Simulation summary

According to DFT-PBE, the (001) surface of MnSe (Fm-3m) (10.5 Å film) (remark: not the ground state; doubtful: it includes the strain energy of another functional's geometry) has a γ_surf of 0.2 J m⁻². At the optB88-vdW level, the (010) surface of TiPdSi2 (Pmc21) (9.5 Å film) (remark: doubtful: it includes the strain energy of another functional's geometry) shows a γ_surf of 1.5 J m⁻². At the DFT-PBE level, MgZnO2 (Cmmm) shows a ΔEf of -2.0 eV per atom. According to DFT-PBE, the (100) surface of β-Sn (I41/amd) (11.9 Å film) has a γ_surf of 0.4 J m⁻². In the lab, Sn (I41/amd) shows a mean surface energy of 0.685 J/m² (in Sn vapour, wire stretching). At the GLLB-SC level, a free-standing 2D crystal of ordered Sn0.5Ge0.5S (Pmc21) (1-layer) shows a computed VBM–CBM gap of 2.6 eV. According to PET-OMat-S (machine-learned potential), EuMnO2 (R-3m) (remark: not the ground state) has a K0 of 110 GPa. According to PBE+D3(BJ), the (110) surface plane of SiO2 (C2221) (4.3 Å slab) has an E_vac − E_CBM of 2.7 eV. In the lab, SiO2 (amorphous) shows an electron affinity of 0.9 eV (298 K). According to PBEsol0, Zn4TeSSe2 (Cm) has a computed VBM–CBM gap of 2.5 eV.